With r²SCAN, we obtain for MgCu₄P₂ (space group No. 166) a shear modulus of 18.5 GPa, a Young's modulus of elasticity of 52.4 GPa, a Poisson ratio (ν) of 0.42, a crystal density of 5.91 g cm⁻³, a K of 102 GPa and a universal elastic anisotropy (A_U) of 8.5.

Calculations on GeAs₂Se₄ (space group No. 166) with r2SCAN+rVV10 yield a shear modulus of 29.2 GPa, a Young's modulus of elasticity of 71.8 GPa, a Poisson ratio (ν) of 0.23, a crystal density of 5.63 g cm⁻³, a K of 39.4 GPa and a universal elastic anisotropy (A_U) of 1.3.

Calculations on LaPdZn (space group No. 189) with r²SCAN yield a shear modulus of 25.6 GPa, a Young's modulus of elasticity of 69.3 GPa, a Poisson ratio (ν) of 0.35, a crystal density of 7.89 g cm⁻³, a K of 77.7 GPa and a universal elastic anisotropy (A_U) of 0.26.

Calculations on Ca₃Zn₄Ga₂ (space group No. 12) with r²SCAN yield a shear modulus of 35.1 GPa, a Young's modulus of elasticity of 84.6 GPa, a Poisson ratio (ν) of 0.20, a crystal density of 4.55 g cm⁻³, a K of 43.1 GPa and a universal elastic anisotropy (A_U) of 1.1.

Calculations on Ba2Bi2O2S3 (space group C2/m) with r2SCAN+rVV10 yield a shear modulus of 26.7 GPa, a Young's modulus of elasticity of 67.6 GPa, a Poisson ratio (ν) of 0.27, a crystal density of 6.20 g cm⁻³, a K of 46.1 GPa and a universal elastic anisotropy (A_U) of 0.52.

Calculations on Pd₂Au₃Ga₂ (space group No. 12) with r²SCAN yield a shear modulus of 18.5 GPa, a Young's modulus of elasticity of 52.8 GPa, a Poisson ratio (ν) of 0.43, a crystal density of 13.9 g cm⁻³, a K of 118 GPa and a universal elastic anisotropy (A_U) of 10.

Calculations on NZP-type RbZr₂(PO₄)₃ with r²SCAN yield a shear modulus of 50.5 GPa, a Young's modulus of elasticity of 133 GPa, a Poisson ratio (ν) of 0.32, a crystal density of 3.42 g cm⁻³, a K of 122 GPa and a universal elastic anisotropy (A_U) of 0.91. As measured, it has a density of 3.48 g/cm³ (single crystal, X-ray density, X-ray diffraction).

Calculations on Rh₆Zn₅Al (space group No. 65) with r²SCAN yield a shear modulus of 91.5 GPa, a Young's modulus of elasticity of 238 GPa, a Poisson ratio (ν) of 0.30, a crystal density of 10.1 g cm⁻³, a K of 199 GPa and a universal elastic anisotropy (A_U) of 0.41.

Calculations on Y₃Al₂Ge₄ (space group No. 12) with r²SCAN yield a shear modulus of 50.6 GPa, a Young's modulus of elasticity of 125 GPa, a Poisson ratio (ν) of 0.24, a crystal density of 5.22 g cm⁻³, a K of 78.3 GPa and a universal elastic anisotropy (A_U) of 0.46.

With r²SCAN, we obtain for Ca₃(BO₃)₂ (space group No. 58) a shear modulus of 49.5 GPa, a Young's modulus of elasticity of 128 GPa, a Poisson ratio (ν) of 0.29, a crystal density of 2.90 g cm⁻³, a K of 101 GPa and a universal elastic anisotropy (A_U) of 0.36. Measurements on Ca3(BO3)2 (takedaite, R-3c) find a density of 3.11 g/cm³ (calculated from cell, X-ray).

With r2SCAN+U, we obtain for Mo2(PO4)3 (space group P-1) a shear modulus of 37.9 GPa, a Young's modulus of elasticity of 93.2 GPa, a Poisson ratio (ν) of 0.23, a crystal density of 3.36 g cm⁻³, a K of 57.0 GPa and a universal elastic anisotropy (A_U) of 2.0.

With r²SCAN, we obtain for Ca₂PtZn (space group No. 11) a shear modulus of 21.9 GPa, a Young's modulus of elasticity of 57.2 GPa, a Poisson ratio (ν) of 0.31, a crystal density of 5.81 g cm⁻³, a K of 48.3 GPa and a universal elastic anisotropy (A_U) of 0.23.

With r²SCAN, we obtain for SrMgPt2Al (space group I-4m2) a shear modulus of 31.1 GPa, a Young's modulus of elasticity of 83.7 GPa, a Poisson ratio (ν) of 0.35, a crystal density of 8.56 g cm⁻³, a K of 89.6 GPa and a universal elastic anisotropy (A_U) of 0.12.

With r²SCAN, we obtain for Mg2PdGa3 (space group Pmm2) a shear modulus of 22.7 GPa, a Young's modulus of elasticity of 61.4 GPa, a Poisson ratio (ν) of 0.35, a crystal density of 5.79 g cm⁻³, a K of 58.8 GPa and a universal elastic anisotropy (A_U) of 4.3.

With r²SCAN, we obtain for AgPd₃O₆ (space group No. 65) a shear modulus of 54.0 GPa, a Young's modulus of elasticity of 148 GPa, a Poisson ratio (ν) of 0.37, a crystal density of 7.60 g cm⁻³, a K of 193 GPa and a universal elastic anisotropy (A_U) of 3.3.

Calculations on SrIrSbO₆ (space group No. 163) with r²SCAN yield a shear modulus of 43.7 GPa, a Young's modulus of elasticity of 115 GPa, a Poisson ratio (ν) of 0.31, a crystal density of 6.40 g cm⁻³, a K of 90.1 GPa and a universal elastic anisotropy (A_U) of 1.1.

With r²SCAN, we obtain for Ti₆GeN (space group No. 166) a shear modulus of 70.4 GPa, a Young's modulus of elasticity of 182 GPa, a Poisson ratio (ν) of 0.29, a crystal density of 5.10 g cm⁻³, a K of 148 GPa and a universal elastic anisotropy (A_U) of 0.38.

Calculations on PdVF₆ (space group No. 2) with r2SCAN+U yield a shear modulus of 23.2 GPa, a Young's modulus of elasticity of 55.3 GPa, a Poisson ratio (ν) of 0.19, a crystal density of 4.37 g cm⁻³, a K of 27.5 GPa and a universal elastic anisotropy (A_U) of 4.3.

With r2SCAN+U, we obtain for Zn₃MnO₄ (space group No. 121) a shear modulus of 35.6 GPa, a Young's modulus of elasticity of 98.5 GPa, a Poisson ratio (ν) of 0.38, a crystal density of 5.36 g cm⁻³, a K of 142 GPa and a universal elastic anisotropy (A_U) of 1.9.

Calculations on Y₆Ni₂In (space group No. 71) with r²SCAN yield a shear modulus of 26.0 GPa, a Young's modulus of elasticity of 68.1 GPa, a Poisson ratio (ν) of 0.31, a crystal density of 5.49 g cm⁻³, a K of 59.3 GPa and a universal elastic anisotropy (A_U) of 0.06.

Calculations on Li4P4O8N4H4·4H2O (space group P-1) with r²SCAN yield a shear modulus of 21.2 GPa, a Young's modulus of elasticity of 53.2 GPa, a Poisson ratio (ν) of 0.25, a crystal density of 1.99 g cm⁻³, a K of 34.8 GPa and a universal elastic anisotropy (A_U) of 0.67.

With r²SCAN, we obtain for DyAl (space group No. 221) a shear modulus of 38.6 GPa, a Young's modulus of elasticity of 97.5 GPa, a Poisson ratio (ν) of 0.26, a crystal density of 6.84 g cm⁻³, a K of 68.5 GPa and a universal elastic anisotropy (A_U) of 4.1. As measured, DyAl (rhombic, Pbcm) has a density of 6.783 g/cm³ (X-ray density).

With r²SCAN, we obtain for Sr₂Ru₃O₁₀ (space group No. 2) a shear modulus of 28.9 GPa, a Young's modulus of elasticity of 76.9 GPa, a Poisson ratio (ν) of 0.33, a crystal density of 5.33 g cm⁻³, a K of 61.8 GPa and a universal elastic anisotropy (A_U) of 16.

Calculations on C₂₀H₁₆MnN₆O₁₀ (space group No. 2) with r2SCAN+rVV10 yield a shear modulus of 9.2 GPa, a Young's modulus of elasticity of 23.9 GPa, a Poisson ratio (ν) of 0.30, a crystal density of 1.87 g cm⁻³, a K of 16.1 GPa and a universal elastic anisotropy (A_U) of 11.